Within TASK on r²SCAN geometries, 3C-SiC:In (F-43m, [In] = 3.0×10²¹ cm⁻³, 6.25% of C sites) (periodic array of neutral dopants, at the undoped r2SCAN lattice, no spin-orbit coupling) (remark: not checked against measurements; the valence band edge is ill-defined) is found to have a computed mean energy of the lowest minority-spin impurity band in the gap (above the valence band edge) of 1.30 eV, a computed bottom of the lowest minority-spin impurity band in the gap (above the valence band edge) of 1.08 eV, a computed top of the lowest minority-spin impurity band in the gap (above the valence band edge) of 1.83 eV, a filling of the lowest minority-spin impurity band in the gap of 99 %, a share on In of the lowest minority-spin impurity band in the gap of 30 % and a share on In's neighbors of the lowest minority-spin impurity band in the gap of 26 %.
HfS₂ in space group P-3m1 doped to 3.1×10²⁰ cm⁻³ with As on the S sublattice (1.04% of sites) (bulk layered crystal, periodic array of neutral dopants, at the undoped r2SCAN+rVV10 lattice, no spin-orbit coupling) was studied in r²SCAN on r²SCAN+rVV10 geometries (remark: not checked against measurements; the valence band edge is ill-defined), where its computed mean energy of the lowest minority-spin impurity band in the gap (above the valence band edge) equals 0.13 eV, its computed bottom of the lowest minority-spin impurity band in the gap (above the valence band edge) equals 0.01 eV, its computed top of the lowest minority-spin impurity band in the gap (above the valence band edge) equals 0.25 eV, its filling of the lowest minority-spin impurity band in the gap equals 100 %, its share on As of the lowest minority-spin impurity band in the gap equals 26 % and its share on As's neighbors of the lowest minority-spin impurity band in the gap equals 16 %.